compound & symmetry & theory & mixing enthalpy with respect to Cmc21 SiS and Cmc21 GeS [meV per atom] \\
\hline
monoclinic SiGeS$_2$ & Cm, monoclinic & vdW-DF3-opt2 & 14.66 \\